Crystal & Functional & Remark & Result \\
\hline
tetragonal InGaAs2(100) [zincblende (110)]/orthorhombic lanthanum yttrium oxide (100) interface, lattice match 2 & r2SCAN+rVV10 & - & work of separation 1.41 J/m²; shortest distance across 1.88 Å; interface dipole 1.45 eV \\
cubic titanium carbide (100)/bcc tungsten(110) interface & r2SCAN+rVV10 & - & work of separation 4.51 J/m²; shortest distance across 2.12 Å; contact potential -0.406 eV \\
F-43m BeTe(110) on F-43m GaN(110) & r2SCAN+rVV10 & - & work of separation 1.13 J/m²; shortest distance across 1.57 Å; interface dipole 0.345 eV \\
tetragonal InGaAs2(112) [zincblende (110)]/cubic rubidium bromide (110) interface & r2SCAN+rVV10 & - & work of separation 0.255 J/m²; shortest distance across 2.69 Å; interface dipole 1.18 eV \\
cubic cadmium sulfide (110)/α-Mg3Sb2(10-11) interface & r2SCAN+rVV10 & - & work of separation 0.618 J/m²; shortest distance across 2.41 Å; interface dipole 1.20 eV \\
tetragonal tin(101)/monoclinic zirconium tritelluride (001) interface, lattice match 2 & r2SCAN+rVV10 & - & work of separation 0.654 J/m²; shortest distance across 3.06 Å; contact potential -0.822 eV \\
rhombohedral SrSn2As2(0001)/rhombohedral antimony telluride (0001) interface & r2SCAN+rVV10 & this method failed a lab check: work of separation & work of separation 0.489 J/m² \\
hexagonal Y5Ge3(10-10)/trigonal MgAl2C2(10-11) interface & r2SCAN+rVV10 & this method failed a lab check: work of separation & work of separation 1.67 J/m² \\
tetragonal CoPt(101)/cubic LaZn(111) interface & r2SCAN+rVV10 & - & work of separation 3.20 J/m²; shortest distance across 2.30 Å; contact potential 2.63 eV \\
rhombohedral Sr3P2O8(0001)/trigonal gallium phosphate (0001) interface & r2SCAN+rVV10 & - & work of separation 1.22 J/m²; shortest distance across 1.87 Å; interface dipole -2.93 eV \\
chalcopyrite silver aluminum telluride (101)/tetragonal magnesium fluoride (100) interface, lattice match 3 & r2SCAN+rVV10 & - & work of separation 0.400 J/m²; shortest distance across 1.74 Å; interface dipole 0.189 eV \\
cubic aluminum phosphide (110)/orthorhombic ZrGeTe4(010) interface & r2SCAN+rVV10 & - & work of separation 0.384 J/m²; shortest distance across 2.54 Å; interface dipole 0.361 eV \\
perovskite gadolinium scandate (110)/orthorhombic silicon disulfide (100) interface & r2SCAN+rVV10 & - & work of separation 0.475 J/m²; shortest distance across 2.79 Å; interface dipole 0.0817 eV \\
tetragonal AlInP2(112) [zincblende (110)]/tetragonal boron arsenate (100) interface & r2SCAN+rVV10 & - & work of separation 0.656 J/m²; shortest distance across 1.60 Å; interface dipole -0.923 eV \\
Im-3m Na(110) on I4/mmm La2BiO2(103), fit 2 & r2SCAN+rVV10 & - & work of separation 0.796 J/m²; shortest distance across 2.27 Å; contact potential -0.713 eV \\
P-3m1 La2O2S(0001) on Fm-3m GeTe(111) & r2SCAN+rVV10 & - & work of separation 0.754 J/m²; shortest distance across 1.92 Å; interface dipole -1.70 eV \\